Calculated properties

cubic SrTiO3 (Pm-3m) containing 1.0×10²¹ cm⁻³ substitutional H on O sites (2.08% site fraction), periodic array of neutral dopants, at the undoped r2SCAN lattice, site symmetry 4/mmm
functional: r2SCAN
remark: not checked against measurements
mean NN distance d_NN of H: 2.037 Å
displacement of the H atom from its ideal lattice site: 0.00 Å
mean bond distance between the atom to be replaced and its first neighbours in the perfect host crystal: 1.953 Å